First-principles data

Crystal  Space group  Method  Formation energy per atom [eV per atom]
Co4Ir  I4/m  DFT (r2SCAN)  0.02